Calculated properties

- clean Si(001)-2×1, gain peak (mostly the Si-H stretch of SiH bonded to three Si) in the infrared difference spectrum (after less before, reacting groups only, field normal to the surface, 20 cm-1 line width) of the step BH3(g) → BH2* + H* (at the two atoms of one dimer (bare Si and bare Si)), 2.4 nm² cell: r2SCAN+rVV10 (remark: not checked against measurements; this method's intensities are noisy on Si and Ge, and weak ones by twofold or more; the product may have lower forms) IR band strength gained per cell, quoted for a single line with the same peak height 6.7 km/mol